| crystal | method | transition-state C–O bond length for the bond being broken [Å] | TS imaginary mode frequency with a frozen slab (absolute value) [cm⁻¹] | total net Bader charge of the adsorbed species in the TS geometry [e] | ΔE_ZPE‡ for the forward reaction [eV] |
|---|---|---|---|---|---|
| dissociation of adsorbed CHCO into adsorbed CHC and O on Ir(100) | rev-vdW-DF2 | 1.89 | 459 | -0.87 | -0.05 |